With HSE, we obtain for Rb2HgP in R-3m a calculated smallest direct gap of 2.01 eV and a calculated energy gap including spin-orbit interaction of 1.79 eV.